Calculated properties

DFT-r2SCAN gives the HgCd4SeTe4 (100) surface (Imm2) (4.5 Å thick) a surface energy of 0.21 J/m2.
r2SCAN+rVV10+SOC predicts that Al-site In (site 6 of 6) in Al6Cu2NiPt (P3m1) (1 in every 24 substituted) (remark: doubtful: it includes the strain energy of another functional's geometry) has a substitution energy of 0.75 eV.